Calculated properties

r²SCAN molecular dynamics gives the recoil ejection of MoCl2 from the surface of initially clean Mo(110) with 7.2 Cl atoms added per nm² (kick along the outward normal to the group MoCl2 as a whole with ligands that it shared with its neighbours, which has 10 Mo-Mo and 4 Cl-Mo bonds to the surface and whose Mo lies 1.90 Å below the highest atom, 0.84 nm² cell at 0 K, one trajectory after a recoil of 9.827 eV) a kinetic energy of the MoCl2 along the normal (at 16.03 fs) of 8.30 eV, a kinetic energy of the MoCl2 along the normal (at 32.97 fs) of 6.12 eV, a kinetic energy of the MoCl2 along the normal (at 54.46 fs) of 4.31 eV, a kinetic energy of the MoCl2 along the normal (at 79.67 fs) of 3.07 eV, a kinetic energy of the MoCl2 along the normal (at 105.93 fs) of 2.12 eV and a kinetic energy of the MoCl2 along the normal (at 146.12 fs) of 1.17 eV.